Simulation summary

formula, symmetry, functional, result
Ba3NiAu, "C2/m, #12", r2SCAN+rVV10, states at the Fermi level per eV per atom of its element (Ba 5d) 0.82; states at the Fermi level per eV per atom of its element (Ni 3d) 0.52; states at the Fermi level per eV per atom of its element (Au 5d) 0.036
Hf2Ni2InBi, I-42d, r2SCAN, volume 19.3 Å³ per atom